First-principles data

According to r²SCAN+rVV10, one Kr atom in TiSi2O6 in non-crystalline form (static geometry at the minimum-energy site of one simulation cell, centre 2.73 Å from the closest atom of the guest-free glass, closest contact Kr···O = 2.98 Å) (remark: a learned potential made the glass; bonds of the glass change; counted from a lower form of the glass) has a QTAIM charge of Kr of 0.02 e, a largest single-atom displacement of the glass network of 0.77 angstrom and a distortion energy of the glass matrix of 0.13 eV.
According to r²SCAN+rVV10, one Kr atom in HfAl2O5 in non-crystalline form (at one cell's bottleneck, in a ring of 4 Al, 2 Hf and 6 O atoms, centred 1.14 Å from the nearest atom of the undisturbed glass, closest contact Kr to O 2.47 Å, at the transition state) (remark: a learned potential made the glass; bonds of the glass change; one of the path's saddles is unconfirmed, so the barrier may be too low; a lower path may be missing) has a QTAIM charge of Kr of 0.01 e, a largest single-atom displacement of the glass network of 2.14 angstrom, a distortion energy of the glass matrix of 4.42 eV and a strain energy remaining after removal of the gas of 0.72 eV.
According to r²SCAN+rVV10, one Kr atom in amorphous Y2Si2O7 (at one cell's lowest site, centred 2 Å from the nearest atom of the undisturbed glass, closest contact Kr to O 2.89 Å, at rest) (remark: a learned potential made the glass; bonds of the glass change) has a QTAIM charge of Kr of 0.00 e, a largest single-atom displacement of the glass network of 2.03 angstrom, a distortion energy of the glass matrix of 0.82 eV and a strain energy remaining after removal of the gas of 0.16 eV.